Compound, Symmetry, Theory, Result
Sc2Y2C3, C2/m, r2SCAN, states at the Fermi level per eV per atom of its element (Y 4d) 0.081; states at the Fermi level per eV per atom of its element (Sc 3d) 0.069; states at the Fermi level per eV per atom of its element (C 2p) 0.13
Ag2FeSn3Se8, R-3m, r2SCAN, states at the Fermi level per eV per atom of its element (Ag 4d) 0.006; states at the Fermi level per eV per atom of its element (Fe 3d) 0.81; states at the Fermi level per eV per atom of its element (Sn 5s) 0.025; states at the Fermi level per eV per atom of its element (Sn 5p) 0.009; states at the Fermi level per eV per atom of its element (Se 4p) 0.023
Ga7RhBa2, P-4m2, r2SCAN, states at the Fermi level per eV per atom of its element (Ba 5d) 0.28; states at the Fermi level per eV per atom of its element (Rh 4d) 0.61; states at the Fermi level per eV per atom of its element (Ga 4s) 0.053; states at the Fermi level per eV per atom of its element (Ga 4p) 0.21
RhWNb6, Pm-3, r2SCAN, states at the Fermi level per eV per atom of its element (Nb 4d) 0.76; states at the Fermi level per eV per atom of its element (W 5d) 0.81; states at the Fermi level per eV per atom of its element (Rh 4d) 0.36
Al9Co2La, I4_1/amd, r2SCAN, states at the Fermi level per eV per atom of its element (La 5d) 0.69; states at the Fermi level per eV per atom of its element (La 4f) 0.18; states at the Fermi level per eV per atom of its element (Co 3d) 0.70; states at the Fermi level per eV per atom of its element (Al 3p) 0.24
Au4YCa2Ba, R-3m, r2SCAN, states at the Fermi level per eV per atom of its element (Ba 5d) 1.00; states at the Fermi level per eV per atom of its element (Ca 3d) 0.43; states at the Fermi level per eV per atom of its element (Y 4d) 1.02; states at the Fermi level per eV per atom of its element (Au 5d) 0.053
Ba4Pd4Si3, C2/c, r2SCAN, states at the Fermi level per eV per atom of its element (Ba 5d) 0.35; states at the Fermi level per eV per atom of its element (Pd 4d) 0.18; states at the Fermi level per eV per atom of its element (Si 3p) 0.46
Ni4La2Ge3Si, P-4m2, r2SCAN, states at the Fermi level per eV per atom of its element (La 5d) 0.72; states at the Fermi level per eV per atom of its element (La 4f) 0.082; states at the Fermi level per eV per atom of its element (Ni 3d) 0.65; states at the Fermi level per eV per atom of its element (Ge 4s) 0.025; states at the Fermi level per eV per atom of its element (Ge 4p) 0.45; states at the Fermi level per eV per atom of its element (Si 3p) 0.28
GaZn2Ag3Mg3, P-62m, r2SCAN, states at the Fermi level per eV per atom of its element (Ag 4d) 0.043; states at the Fermi level per eV per atom of its element (Zn 3d) 0.003; states at the Fermi level per eV per atom of its element (Ga 4s) 0.078; states at the Fermi level per eV per atom of its element (Ga 4p) 0.59
Y5PdCu4, P4/mmm, r2SCAN, states at the Fermi level per eV per atom of its element (Y 4d) 0.76; states at the Fermi level per eV per atom of its element (Pd 4d) 0.20; states at the Fermi level per eV per atom of its element (Cu 3d) 0.10
GaPt6La2Si, Pmmn, r2SCAN, states at the Fermi level per eV per atom of its element (La 5d) 0.47; states at the Fermi level per eV per atom of its element (La 4f) 0.053; states at the Fermi level per eV per atom of its element (Pt 5d) 0.28; states at the Fermi level per eV per atom of its element (Ga 4s) 0.070; states at the Fermi level per eV per atom of its element (Ga 4p) 0.49; states at the Fermi level per eV per atom of its element (Si 3p) 0.44
Ta3Ag2TeS6, Amm2, r2SCAN, states at the Fermi level per eV per atom of its element (Ag 4d) 0.033; states at the Fermi level per eV per atom of its element (Ta 5d) 0.74; states at the Fermi level per eV per atom of its element (Te 5s) 0.045; states at the Fermi level per eV per atom of its element (Te 5p) 0.19; states at the Fermi level per eV per atom of its element (S 3p) 0.095